{"compound": "Al5P2As2Sb", "space_group": "R3m, no. 160", "system": "at 3 GPa", "method": "DFT-PBEsol", "remark": "without LO-TO splitting", "highest phonon wavenumber at q = 0 (without LO–TO splitting) [cm^-1]": 463}
{"compound": "NiAgAl2", "space_group": "Fm-3m, no. 225", "method": "HSE12s", "calculated Eg [eV]": 0.00}